Nb2CoCuSn2 (P3m1), (11-20) facet, d_slab = 4.3 Å
functional: DFT-r2SCAN
density of states within about 0.2 eV of the Fermi level: 0.900 states/eV per atom

TaPt3 (Pmmn), (1 0 0) facet, d_slab = 6.8 Å
functional: DFT-r2SCAN
density of states within about 0.2 eV of the Fermi level: 0.364 states/eV per atom